## Mo3Mn8Ir (space group P3m1)
DFT (r2SCAN) results
largest spin moment within a sphere: 2.89 μB